Computed values

Y4Ba4K8Se11SI3Br (space group #11)
functional: r²SCAN
modulus of rigidity: 19 GPa
Young's modulus: 47 GPa

ErCl3 (space group #12)
functional: r2SCAN+rVV10
modulus of rigidity: 7 GPa
Young's modulus: 18 GPa

Li2ThS3 (space group C2/m)
functional: r²SCAN
modulus of rigidity: 21 GPa
Young's modulus: 54 GPa

GaFe3GeTe3 (space group #164)
functional: r²SCAN
modulus of rigidity: 15 GPa
Young's modulus: 38 GPa

Cr2Be3Ce3O12 (space group #230)
functional: r2SCAN+U
modulus of rigidity: 98 GPa
Young's modulus: 252 GPa

NaCuMn4Te6 (space group Cm)
functional: r²SCAN
modulus of rigidity: 6 GPa
Young's modulus: 18 GPa

VInBa2O6 (space group #99)
functional: r2SCAN+rVV10
modulus of rigidity: 79 GPa
Young's modulus: 199 GPa

ordered Hg0.25Cd0.75Se (space group #31)
functional: r2SCAN+rVV10
modulus of rigidity: 14 GPa
Young's modulus: 37 GPa

AlZnNiSc (space group #216)
functional: r²SCAN
modulus of rigidity: 53 GPa
Young's modulus: 139 GPa

TiWNi6 (space group P-6m2)
functional: r²SCAN
modulus of rigidity: 107 GPa
Young's modulus: 279 GPa

MgEuSr2Si2O8 (space group #2)
functional: r²SCAN
modulus of rigidity: 64 GPa
Young's modulus: 161 GPa

Ir2Fe (space group #71)
functional: r²SCAN
modulus of rigidity: 140 GPa
Young's modulus: 359 GPa

PaCuC2 (space group P4/nmm)
functional: r²SCAN
modulus of rigidity: 119 GPa
Young's modulus: 302 GPa

calcite-type TiBO3
functional: r²SCAN
modulus of rigidity: 78 GPa
Young's modulus: 205 GPa

Sc3Y2Se5 (space group #166)
functional: r²SCAN
modulus of rigidity: 45 GPa
Young's modulus: 115 GPa

MgPb4SeS4 (space group #156)
functional: r2SCAN+rVV10
modulus of rigidity: 21 GPa
Young's modulus: 55 GPa

BiYO4 (space group #15)
functional: r2SCAN+rVV10
modulus of rigidity: 81 GPa
Young's modulus: 207 GPa

Ag2GeCl6 (space group P-31m)
functional: r2SCAN+rVV10
modulus of rigidity: 9 GPa
Young's modulus: 25 GPa

Ta3Mo4Re2Fe (space group P4/mmm)
functional: r²SCAN
modulus of rigidity: 126 GPa
Young's modulus: 324 GPa

Cu2Te (space group #59)
functional: r²SCAN
modulus of rigidity: 17 GPa
Young's modulus: 44 GPa

TaHfYB6 (space group #183)
functional: r²SCAN
modulus of rigidity: 227 GPa
Young's modulus: 518 GPa

PbGe2Te3 (space group #156)
functional: r2SCAN+rVV10
modulus of rigidity: 22 GPa
Young's modulus: 55 GPa

ordered NaCuSe0.5S0.5 (space group #187)
functional: r2SCAN+rVV10
modulus of rigidity: 28 GPa
Young's modulus: 70 GPa

Mg2PN3 (space group #36)
functional: r²SCAN
modulus of rigidity: 94 GPa
Young's modulus: 237 GPa